{"formula": "am-In2O3", "case": "In atom (bonded to 5 O; 3.33 Å from the defect) at an O vacancy holding two H (charge 0; as two H on metals; the missing O was bonded to 4 In; nearest metals In at 2.1 Å, In at 2.4 Å, In at 2.7 Å, In at 2.8 Å and In at 3.5 Å)", "xc": "r²SCAN", "remark": "not checked against measurements; a learned potential made the glass; includes a lasting rearrangement of the glass; with the core hole its sign may differ", "initial-state In 1s core-level binding energy shift relative to the In average in the defect-free film [eV]": 0.22, "In 1s binding energy shift without final-state effects, relative to the same atom in the absence of the defect [eV]": -0.08}
{"formula": "MoO2Cl2 on a Ge(100)-(2×1) slab whose dimer atoms each carry one H", "case": "coverage 0.78 per nm², intact", "xc": "rev-vdW-DF2//r2SCAN+rVV10", "remark": "not checked against measurements; at best metastable, as a reacted form is lower in r2SCAN+rVV10", "adsorption energy (negative if bound) [eV]": -0.39}